DFT results

compound  space group  theory  remark  formation energy per atom [eV atom⁻¹]  experimental value
SnSi5  C2/m  HSE  -  0.1  -
β-magnesium silicide  -  GGA-PBEsol  -  -0.2  formation enthalpy -63.59 kJ/mol (cubic)
Tl2ZrCl4Br2  C2/m  WC  doubtful: it includes the strain energy of another functional's geometry  -1.4  -
GaB3As3Sb  P3m1  r²SCAN  -  0.1  -
Hf2NbC2N  I4mm  r²SCAN  -  -1.3  -
Ta2RuRh  Fm-3m  SCAN  -  -0.3  -
Hf3TaP  Pm-3m  r²SCAN  -  -0.1  -
ordered In0.8Ga0.2P0.6As0.4  R3m  r²SCAN  -  -0.4  -
ordered Sn0.5Ge0.5S0.5Se0.5  R3m  SCAN  doubtful: it includes the strain energy of another functional's geometry  -0.3  -
ScNiC2  Amm2  r²SCAN  -  -0.4  -
ordered In0.5Al0.5P0.25Sb0.25As0.5  Pm  HSE  -  -0.4  -
Ga5N3O3  Pmm2  GGA-PBEsol  -  -1.1  -